Simulation summary

With HSE06-D3(BJ)//r2SCAN+rVV10, we obtain for the reaction La-O-H* + TiCl4 → La-O-TiCl3* + HCl (next cycle's ligand exchange; following O-H* + LaCp3 → O-La(C5H5)2* + CpH and then O-La(C5H5)2* + H2O → O-La(C5H5)(OH)* + CpH and then O-La(C5H5)(OH)* + H2O → O-La(OH)2* + CpH; the grafted La is bonded to two O and two OH of the surface) on low-cristobalite SiO<sub>2</sub>(101) carrying 4.9 single (Q³) SiOH groups per 100 Å² (periodic cell with a 1.63 nm² cross section) (remark: r2SCAN+rVV10 missed its lab check on barriers; a lower path may exist; the starting surface has a lower form) an activation energy E<sub>a</sub> measured from the adsorbed state of 0.76 eV, a barrier height measured from the separated reactants of -1.23 eV, an activation barrier for the reverse reaction, starting from the adsorbed products of 0.24 eV and an overall E<sub>a</sub> (max. rise from any state to a later state, incl. desorption) of 0.83 eV.
Calculations on the reaction SiCl4(g) → SiCl3* + Cl* (dissociative adsorption; SiCl3 goes to the Ge atom and Cl to the Sn atom) at neighbouring atoms of two dimers in one row (bare Ge and bare Sn) on Ge(001)-(2×1):H surface, apart from the reacting sites (2.56 nm² slab cell) with RPBE//r2SCAN+rVV10 (remark: r2SCAN+rVV10 missed its lab check on barriers; a lower path may exist) yield an E<sub>a</sub> from the adsorbed state of 0.48 eV, an E<sub>TS</sub> − E(separated reactants) of 0.86 eV, a reverse barrier height with respect to an intermediate of 1.51 eV and an energetic span δE, max(E<sub>j</sub> − E<sub>i</sub>) with state j after state i of 0.86 eV.
With r2SCAN+rVV10, we obtain for the reaction NH* → N* + H* (decomposition of an adsorbed fragment; the group's H moves to a surface Ge atom that is bonded to its site) bridging neighbouring atoms of two dimers in one row (Ge and Ge) on clean Ge(001)-(2×1) apart from the reaction site (2.56 nm² slab cell) (remark: this method missed its lab check on barriers; the surface rearranged as it relaxed) an activation energy of 2.32 eV and a reverse barrier of 1.34 eV.
Calculations on the etch step (*N)2(*NH)Si(NH2) + HF(g) → (*N)2(*NH)SiF + NH3(g) (HF replacing NH2) on amorphous Si3N4 with 4.3 NH2 and 4.3 NH per nm² (at the Si that starts bonded to N at 1.71, N at 1.71, N at 1.81 and N at 1.85 Å, whose 1.71 Å bond breaks, 1.16 nm² cell) with rev-vdW-DF2//r2SCAN+rVV10 (remark: r2SCAN+rVV10 missed its lab check on barriers; a proton is already shared or passed in the adsorbed state; its edge-sharing tetrahedra may be unusually reactive; one patch of a glass that a learned potential made; one site of one small amorphous model; other bonds change too; the surface is metastable, as it has a lower form) yield an E<sub>a</sub> (from the adsorbed state) of 1.03 eV.